compound & symmetry & system & theory & remark & result & observed \\
\hline
Zn2As2O7 & C2/c & - & HSE06 & - & computed band-gap energy 4.18 eV & - \\
antiperovskite Ca$_{3}$OSn & Pm$\bar{3}$m & - & QSGW with the vertex & - & vertex-corrected QSGW band gap 0.67 eV; lowest direct QP bandgap (QSGW incl. vertex correction) 0.67 eV & - \\
HgPt$_{2}$S$_{3}$ & P$\bar{3}$m1 & - & r²SCAN & - & mass per unit volume 9.80 g/cm^3; formation energy with respect to competing phases -1 meV/atom; cohesive energy E$_{c}$ 3.89 eV atom⁻¹; N(E$_{F}$) 0.10 per eV per atom & - \\
Ba$_{3}$Ga$_{5}$ & P6$_{3}$/mmc & - & r²SCAN & - & volume per atom 27.7 Å3/atom & - \\
OZr$_{2}$ & P$\bar{3}$m1 & - & r²SCAN & - & mass per unit volume 6.83 g/cm^3; cohesive energy E$_{c}$ 6.65 eV atom⁻¹; N(E$_{F}$) 0.278 per eV per atom & - \\
BCd$_{2}$CuSe$_{4}$ & I$\bar{4}$ & - & r2SCAN+rVV10 & - & magnetic moment per atom 0.00 μB per atom & - \\
Ba2Sn3O8 & C2/m & (100) surface, atoms: as cut & G0W0 from r2SCAN, with the vacuum from r2SCAN & - & G₀W₀ ionisation potential (IP) 3.51 eV; electron affinity χ at the G_0W_0 level -0.92 eV & - \\
NiSe & P4$_{2}$/m & - & r2SCAN+rVV10 & - & magnetic moment per atom 0.00 μB per atom & - \\
CaFeO$_{2}$ & P$\bar{4}$2$_{1}$m & phosphorus interstitial (P$_\text{i}$) & r2SCAN+U & with one O atom pushed out of its site, with the framework broken & binding energy of an extra phosphorus atom to the host lattice -3.95 eV & - \\
AuLaZn$_{3}$ & Cmcm & - & r²SCAN & - & mass per unit volume 8.85 g/cm^3; formation energy with respect to competing phases 10 meV/atom; cohesive energy E$_{c}$ 2.85 eV atom⁻¹; N(E$_{F}$) 0.80 per eV per atom & - \\
AgBaO$_{2}$ & P4/mmm & - & r²SCAN & - & crystal elongation from the Wulff construction 1; flatness of the Wulff construction 1.087; Wulff area ratio A$_{hkl}$/A$_{total}$ for the dominant form 43 %; average surface energy of the equilibrium crystal shape 0.80 J/m2; 5 nm particle formation energy -1.516 eV atom⁻¹; sphericity Ψ of the equilibrium particle shape 0.96 & - \\
ordered NaBr$_{0.5}$Cl$_{0.5}$ & P4/mmm & - & TDDFT on the F centre (PBE0, in an embedded cluster) & - & mean F-center absorption energy (TDDFT) 2.95 eV; position of the lowest-energy component of the F-center band from time-dependent DFT 2.90 eV; F-centre absorption band splitting by time-dependent density functional theory 0.08 eV & - \\
α-MoSi2 & I4/mmm & - & r²SCAN & - & bulk modulus K 220 GPa & bulk modulus 188.7 GPa (tetragonal, 298 K, sample density 5.966 g/cm3, about 95% dense) \\
Ge$_{4}$Sc$_{5}$ & Pnma & - & r²SCAN & - & average energy of a set of vacancies 1.64 eV & - \\
ordered Bi$_{2}$Te$_{2.5}$S$_{0.5}$ & R$\bar{3}$m & - & HSE06+D3 & - & volume per atom 30.9 Å3/atom & - \\
CuGaPt$_{6}$ & Fm$\bar{3}$m & - & r²SCAN & - & bulk modulus K 242 GPa & - \\
CaRhSb & Pnma & - & r2SCAN+rVV10 & - & average energy of a set of vacancies 1.43 eV & - \\
Bi$_{2}$CaO$_{4}$ & C2/m & - & HSE06 & - & volume per atom 18.5 Å3/atom & - \\
As$_{2}$Sc$_{7}$Te$_{2}$ & Imm2 & (010) slab & r²SCAN & - & WF 3.85 eV & - \\
Pd$_{6}$S & P2$_{1}$/c & (012) slab & r²SCAN & - & E$_{surf}$ 1.25 J/m2 & - \\
AgF$_{6}$Sn & P$\bar{1}$ & - & r²SCAN & - & bulk modulus K 23 GPa & - \\
Bi3AsS3 & P21/m & - & r2SCAN+rVV10 & - & heat of formation -0.27 eV atom⁻¹ & - \\
NTi$_{2}$Zn MAX phase & - & neutral nitrogen vacancy defect (v$_\text{N}$), N-rich & LDA & - & ΔE$_{f}$ 5.55 eV & - \\
GaAlSb2 & R3m & (11-20) surface & the study of adsorption in HSE06+D4 (starting from r2SCAN+rVV10's structures) & at this coverage & energy change on hydrogen adsorption using the HSE06 hybrid functional with Grimme's D4 dispersion 0.43 eV & - \\